First-principles data

Pr$_{2}$Te$_{4}$O$_{11}$ in C2/c
functional: PBE0
E$_{form}$: -1.8 eV per atom